LiB (lithium monoboride) [P6_3/mmc, no. 194] by r2SCAN+rVV10 => mean density of states in a window of roughly ±0.2 eV centred on E_F 0.142 states/eV per atom
Co3Sn3Si [Cm, no. 8], +2% biaxial (001) strain at constant perpendicular cell length by r2SCAN meta-GGA => mean density of states in a window of roughly ±0.2 eV centred on E_F 0.564 states/eV per atom, E_strained − E_unstrained 10.99 meV/atom, average in-plane stress (tensile positive) 5.110 GPa
YPt2CdP [P4/nmm, no. 129] by DFT (PBEsol) => mean density of states in a window of roughly ±0.2 eV centred on E_F 0.435 states/eV per atom
PtNi3GeSi3 [Pm, no. 6], (010)-plane biaxial strain: -1% by DFT (PBE) => mean density of states in a window of roughly ±0.2 eV centred on E_F 0.299 states/eV per atom, E_strained − E_unstrained 1.711 meV/atom, average in-plane stress (tensile positive) -1.760 GPa
ZrNbO4 [P-4m2] by vdW-DF-cx => mean density of states in a window of roughly ±0.2 eV centred on E_F 0.650 states/eV per atom
TaCo2 [Fd-3m], on the lattice of HfCo2 by DFT-LDA (remark: doubtful: the average over energy may be far from the value at the Fermi level itself, and can even change the other way) => mean density of states in a window of roughly ±0.2 eV centred on E_F 1.617 states/eV per atom, degree of spin polarisation around E_F -17.97 %
hcp titanium, (0001)-plane biaxial strain: +0.5% by DFT (PBE) => mean density of states in a window of roughly ±0.2 eV centred on E_F 1.095 states/eV per atom, average v_F 2.711 10⁵ m/s, E_strained − E_unstrained 0.173 meV/atom, average in-plane stress (tensile positive) 0.930 GPa
NbAlN2 [P3m1], on the lattice of WAlN2 by DFT (PBE) => mean density of states in a window of roughly ±0.2 eV centred on E_F 0.548 states/eV per atom, average v_F 2.416 10⁵ m/s, intraband plasma frequency ω_p (isotropic average) 3.033 eV, free-carrier plasma energy in the ab plane 3.060 eV, intraband plasma frequency ω_p (E ∥ c) 2.977 eV, directionally averaged resistivity–mean free path product 14.69 10⁻¹⁶ Ω m²